{"formula": "F–Si(100)(2×1) with one Si–F bond per dimer atom", "case": "C atom (in C7H5CoO2; bonded to O and Co, and to Si of the surface) of reacted CoCp(CO)2 (inserted into a surface Si-Si bond), θ = 0.85 nm⁻²", "xc": "r²SCAN+rVV10", "remark": "other products may be lower", "internuclear distance of the carbon-oxygen bond [angstrom]": 1.38, "internuclear distance of the carbon-cobalt bond [angstrom]": 1.76, "C–Si(surf) bond length [angstrom]": 1.87, "vertical position with respect to the top non-H surface atom prior to adsorption [angstrom]": -0.1}
{"formula": "amorphous InGaZnO4", "case": "H atom (of a hydroxyl; nearest O at 1.003 and 1.52 Å; its O has Ga at 1.83 Å (which has 4 O), Zn at 1.97 Å (4 O)) at interstitial H (charge -1; as a hydroxyl; nearest metals Zn at 2.4 Å, Ga at 2.5 Å, Ga at 2.5 Å, In at 2.7 Å and Zn at 3.2 Å)", "xc": "LAK on r²SCAN geometries", "remark": "such values missed their lab check, which had only other elements; a learned potential made the glass; metals trap two of the electrons, and in HSE06 such forms are almost never as stable as charge +1; includes a lasting rearrangement of the glass", "²H quadrupole coupling constant C_Q [MHz]": 0.177, "electric field gradient asymmetry parameter": 0.06}
{"formula": "a-TiO2 slab with 4.1 surface OH per nm²", "case": "reaction C6H11O* + H2 → C6H12O + H* at a full inhibitor layer of 3-hexyne (bound by hexyne + H* → C6H11*; 2.7 per nm²), surface cell area 1.46 nm², p = 10 Pa", "xc": "transition-state theory on rev-vdW-DF2//r²SCAN+rVV10", "remark": "r2SCAN+rVV10 missed its lab check on layers' densities and losses; one patch of a glass that a learned potential made", "Arrhenius activation energy of the surface reaction starting from the adsorbed state at 250 °C [eV]": 1.55, "log10 of the first-order rate constant for reaction of the adsorbed species, in s⁻¹, at 250 °C": -4.9, "log10 of the rate constant of the reverse reaction in s⁻¹ at 250 °C": 11.6, "kB T² d ln k_des/dT for the gaseous product at 250 °C [eV]": 0.69, "log10 k in s⁻¹ for the product desorption step at 250 °C": 11.5, "log10 of the reaction probability at 250 °C": -18.2}
{"formula": "unsupported (100) nanosheet comprising 6 cationic layers of t-Hf0.5Zr0.5O2 (P42/nmc)", "case": "indexing cell: 3.6 × 3.6 × 5.2 Å, cation order: alternating Hf/Zr planes, adsorbates: none", "xc": "LDA on r²SCAN+rVV10 geometries", "remark": "not checked against measurements", "bulk energy difference ΔE, parent phase minus monoclinic (P21/c) phase [meV per cation]": 84.5}
{"formula": "gas-phase reaction Mo(OtBu)5 → Mo(OtBu)4 + OtBu", "xc": "PBE0-D3(BJ)", "d_reactant(Mo-O), leaving ligand [angstrom]": 1.931, "overall Wiberg-Mayer bond order between the leaving ligand and the rest of the complex": 0.79, "relaxed stretching force constant of the bond being broken [N/m]": 284, "Bader fragment charge of the leaving ligand before dissociation [e]": -0.56, "De (frozen fragment geometries) [kJ mol⁻¹]": 385}
{"formula": "4H-SiC", "case": "carbon–carbon complex (C_i–C_i), 4H polytype, charge 0, Cs symmetry, local vibrational mode: the 3rd highest of 7, mainly a stretch of C-C", "xc": "DFT-r2SCAN", "mode kinetic energy fraction on the second of the defect's two C atoms": 0.49, "E_kin(atom)/E_kin(mode) for one C at 1.44 Å from the defect C": 0.35, "fractional contribution of one of the defect's two carbon atoms to the kinetic energy of the mode": 0.10, "E_kin(atom)/E_kin(mode) for one C at 1.42 Å from the defect C": 0.04, "angle between the c axis and the displacement of the other of the two C atoms in the defect [degrees]": 72}
{"formula": "gaseous Nb(NtBu)H", "case": "name: (tert-butylimido)hydridoniobium", "xc": "ωB97M-V without VV10//ωB97X-D3(BJ)", "remark": "not checked against measurements", "rotationally averaged electronic polarisability in the static limit [Å³]": 19.9}
{"formula": "one Cd atom on free-standing monolayer h-BN with a single N vacancy", "xc": "r²SCAN+rVV10", "remark": "this method missed its lab check", "binding strength at the deepest site, measured from the isolated atom (positive if bound) [eV]": 0.42, "relative energy of the permeation transition state (reference: isolated atom) [eV]": 4.25, "energy change on moving one Cd atom from the bulk to its most stable site [eV]": 0.91, "ETS for penetration vs. bulk Cd [eV]": 5.58, "ΔE at the most stable site, relative to an adatom on the defect-free sheet [eV]": -0.25, "energy at the top of the pass-through path measured from the adatom state on the pristine monolayer [eV]": 4.42}
{"formula": "amorphous In-Ga-Zn-O (In:Ga:Zn = 1:4:1)", "case": "Ga atom (with a share of the trapped electrons; neighbours O at 1.91, 1.99, 2.05 and 2.06 Å; nearest metal Ga at 2.51 Å; 1.42 Å from the defect) at an O vacancy (charge 0; the missing O was bonded to 3 Ga; nearest metals Ga at 1.4 Å, Ga at 1.6 Å, Ga at 2.1 Å, Ga at 2.8 Å and Ga at 3.4 Å)", "xc": "DFT-r2SCAN", "remark": "not checked against measurements; a learned potential made the glass; with the core hole its sign may differ", "initial-state chemical shift of the Ga 1s binding energy from its mean in the defect-free film [eV]": 0.03, "initial-state Ga 1s core-level binding energy shift relative to the same atom in the defect-free structure [eV]": 0.36}
{"formula": "aqueous cleavage of the Ge-Si bond of Ge(OSiH3)3-SiH3 (a cluster model of SiGe under its native oxide) by F⁻", "case": "with 3 extra explicit water molecules and 1 M etchant, via an associative route", "xc": "PBE0-D3(BJ)/SMD//B3LYP-D4", "remark": "this method missed its lab check; no saddle was found, so a constrained structure stands in for it; in ωB97M-V/SMD it lies below a neighboring minimum, so is no barrier from that side", "free energy of the Ge–F bond-forming transition state TS1 relative to the isolated reactants at 25 °C [kJ mol⁻¹]": 31.8}
{"formula": "the reaction RhCl(PF3)2* + AlCl2* → Rh(PF3)2* + AlCl3* on Al/Rh-terminated RhAl(110)", "xc": "harmonic transition-state theory on RPBE//rev-vdW-DF2", "remark": "a lower minimum lies just before the saddle", "log₁₀(k1/s⁻¹), forward step, per site with θ = 1 for each adsorbed reactant, T = 200 °C": 11.4, "log₁₀(k1/s⁻¹), forward step, per site with θ = 1 for each adsorbed reactant, T = 300 °C": 11.5, "log₁₀(k1/s⁻¹), forward step, per site with θ = 1 for each adsorbed reactant, T = 400 °C": 11.6}
{"formula": "monoclinic HfO2", "case": "vacancy–fluorine complex (V_O–F_O), 3-fold Hf-coordinated O site (mean distance 2.08 Å) and 3-fold Hf-coordinated O site (mean distance 2.08 Å), total magnetic moment 1 μB for q = +2 and 0 μB for q = +1, metastable configuration for q = +1", "xc": "DFT-r2SCAN", "remark": "the pair isn't bound at some charges; such barriers missed their lab check, and real ones can be far lower", "classical electron capture barrier at charge +2 from the configuration coordinate diagram [eV]": 0.07, "Eb (Marcus), electron capture, q = +2 [eV]": 0.04}
{"formula": "a-SiO2 slab with 4.1 surface OH per nm²", "case": "reaction O-H* + Hf(NMe2)4 → O-Hf(NMe2)3* + HNMe2 (Hf(NMe2)4 = tetrakis(dimethylamido)hafnium) at a full inhibitor layer of trimethoxy(phenyl)silane (bound by SiPh(OMe)3 + H* → SiC8H11O2* + CH4O; 2.1 per nm²), surface cell area 1.45 nm², p = 10 Pa", "xc": "transition-state theory on ωB97M-V//r²SCAN+rVV10", "remark": "not checked against measurements; one patch of a glass that a learned potential made; the slab has a lower form; the top may be a constrained point on the way into the layer; with estimated vibrations", "Arrhenius activation energy of the surface reaction starting from the adsorbed state at 250 °C [eV]": 0.44, "log10 of the first-order rate constant for reaction of the adsorbed species, in s⁻¹, at 250 °C": 4.1, "log10 of the rate constant of the reverse reaction in s⁻¹ at 250 °C": 0.3, "log10 of the reaction probability at 250 °C": -7.1}
{"formula": "the reaction cyclo[CH2CH2CHCHCH]* → CpH* + H* on Co/Si-terminated CoSi2(110)", "xc": "harmonic transition-state theory on r²SCAN+rVV10//rev-vdW-DF2", "remark": "the same calculation in rev-vdW-DF2 missed its lab check on barriers; the barrier may be too low, as DFT didn't follow the whole path", "log10 of the forward rate coefficient in s⁻¹ at 200 °C": 9.7, "log10 of the forward rate coefficient in s⁻¹ at 300 °C": 10.1, "log10 of the forward rate coefficient in s⁻¹ at 400 °C": 10.5, "log10 of the reverse rate coefficient in s⁻¹ per surface site at 300 °C, for unit coverages of the reacting species": 7.6}
{"formula": "CCHCH(O)CCC on Ru(10-11)", "xc": "rev-vdW-DF2", "minimum bond length from adsorbed-species carbon to surface ruthenium [angstrom]": 2.00, "minimum bond length from adsorbed-species oxygen to surface ruthenium [angstrom]": 2.01, "longest carbon-carbon bond length in the adsorbate [angstrom]": 1.54, "longest intra-adsorbate C-H bond length [angstrom]": 1.10, "C–O bond distance in the adsorbate [angstrom]": 1.41}
{"formula": "bare (110) face of tungsten", "case": "reaction HfCp2Cl2 → Hf(C5H5)2Cl* + Cl* (HfCp2Cl2 = dichlorobis(cyclopentadienyl)hafnium) at a full inhibitor layer of acetylacetone (enol) (bound by Hacac → C5H7O2* + ½ H2; 2.7 per nm²), supercell area of 1.48 nm²", "xc": "rev-vdW-DF2//r²SCAN+rVV10", "remark": "not checked against measurements; other bonds change too; the inhibitors move aside, over an unknown barrier", "ETS − E(separated reactants) [eV]": 0.21, "activation energy Ea referenced to the adsorbed state [eV]": 0.66}